DFT results

With r²SCAN, we obtain for CeBeSc2N4 (Cmcm) a formation energy per atom of -1.77 eV per atom.
With r²SCAN+rVV10, we obtain for Os2OF8 (C2/m, monoclinic) a formation energy per atom of -1.82 eV per atom.